Calculated properties

We ran non-SCC DFTB (tight binding) on beta-Si3N4 (P63/m) and found that its relative energy E_rel (reference: P31c structure) is -2.90 meV atom⁻¹.